DFT-PBEsol predicts that LaNiAl4Ge2 (R-3m) (-1% biaxial strain in the (0001) plane) (remark: without LO-TO splitting) has a highest zone-center phonon frequency of 328 cm⁻¹.

When YCuO2 (phase not stated) is measured, the optical gap is 3.5 eV. DFT (LDA) predicts that 2H-YCuO2 (P63/mmc) has a computed band gap of 2.69 eV.

mBJ gives HfPbSi₂O₈ (I-4m2) a hole mass (harmonic mean over directions) of 2.959 m_e.

DFT (r2SCAN) predicts that Mg3InN3 (P4/mmm) (remark: without LO-TO splitting) has a highest zone-center phonon frequency of 661 cm⁻¹.

DFT-PBEsol gives YSbO4 (P21/c) a static dielectric constant of 21.2.

DFT (r2SCAN) predicts that Au2CaSiS4 (Pmn21) has a mean electron effective mass of 0.88 electron masses.

vdW-DF-cx predicts that Ta5Al (Cmmm) has a volume of 17.5 Å³ per atom.

DFT (LDA) predicts that Ca₄Sn₂Te₇Se (Pm) (remark: doubtful) has a density of states within about 0.4 eV of the Fermi level of 0.361 states/eV per atom.

optB88-vdW predicts that Zr₂MoRu (Fm-3m) has a computed band gap of 0.00 eV.

hybrid DFT (HSE06) predicts that TiPdGe (F-43m) (remark: without LO-TO splitting) has a highest zone-center phonon frequency of 251 cm⁻¹.

DFT-PBEsol predicts that Ta₂WMo (P4/mmm) has a computed band gap of 0.00 eV.

r2SCAN+D3(BJ)-ATM predicts that WPd3 (I4/mmm) (at 2.5 GPa) has a density of states within about 0.2 eV of the Fermi level of 0.605 states/eV per atom and a mean Fermi velocity of 4.244 10⁵ m/s.